At the DFT-PBEsol level, ordered Sc0.75Ga0.25N (Pm-3m, cubic) (remark: doubtful: it includes the strain energy of another functional's geometry) shows an energy of mixing from ScN and GaN in the Fm-3m structure of 63.33 meV/atom.

According to DFT (LDA), ordered Sc0.25Ga0.75N (Pm-3m, cubic) (remark: doubtful: it includes the strain energy of another functional's geometry) has an energy of mixing from ScN and GaN in the Fm-3m structure of 81.63 meV/atom.